Simulation summary

Within r²SCAN+rVV10, berlinite (AlPO₄) is found to have a hole self-trapping energy of 0.802 eV and an energy of the self-trapped hole level above the valence band maximum of 2.15 eV.
Within r2SCAN, tetragonal SrAg₄Ga₈ (I4/mmm) is found to have a ΔE_f of -0.09 eV/atom.
A Hᵢ center in orthorhombic ScRuP (Pnma) was studied in r2SCAN, where its binding energy for single-H insertion equals -0.04 eV, its ΔV on adding one H atom equals 2.1 Å^3 and its difference in total cell magnetic moment (with minus without one interstitial H atom) equals 0.00 μ_B.
The (010) surface of TiSn9O20 (C2/m) was studied in r2SCAN, where its surface energy equals 1.26 J m-2.
Ca4Os6O19 (I23) was studied in r2SCAN, where its K_0 equals 136 GPa.
Within r2SCAN, the (010) surface of Ca2LaAg3 (Cmmm) is found to have an E_ad (intact NH₃, r2SCAN) of -0.77 eV.
Within HSE06, as a correction to r²SCAN, the (100) surface plane of orthorhombic BaNb₂O₆ (Pmma) (remark: about 1.2 eV more on a face of like energy; the crystal distorts in a learned potential) is found to have an EA (HSE06) of 3.14 eV and a HSE06 ionization potential of the most stable surface of 6.45 eV.
Within r²SCAN+rVV10, MgZn2Sb2 (P-3m1) (no spin) is found to have a V/N of 23.1 Å³ per atom.
orthorhombic Al₄SiC₄ (Pnma) was studied in r2SCAN, where its volumetric mass density equals 3.05 g/cc, its E_hull (compound itself excluded from the hull) equals 33 meV atom⁻¹ and its cohesive energy E_c equals 5.71 eV/atom. In the lab, Al4SiC4 (hexagonal, P63mc) shows a density of 3.03 g/cm³.
Within r²SCAN+rVV10, HfTi3 (P6/mmm) (no spin) is found to have a ΔE_f of 0.00 eV/atom.
Within r2SCAN, hexagonal LaRh₆Sb₄ (P-6m2) is found to have a mean E_vac for a set of vacancies of 0.92 eV.
Within r²SCAN, harmonic, triclinic Li₂Mo₃S₄ (P1) is found to have a frequency of the lowest-lying optic mode at the Brillouin-zone centre (r²SCAN, imaginary taken as negative) of 108 1/cm, a highest Γ-point phonon frequency without LO-TO splitting (r2SCAN) of 451 1/cm, a DFT (r2SCAN) frequency of the lowest-lying period-doubling lattice mode (imaginary taken as negative) of 41 1/cm, a frequency of the leading phonon instability in r²SCAN (negative, 0 if no mode is unstable) of 0 1/cm, a r²SCAN maximum phonon frequency ω_max of 464 1/cm and a mode-averaged phonon frequency ω_avg from the r2SCAN meta-GGA of 264 1/cm.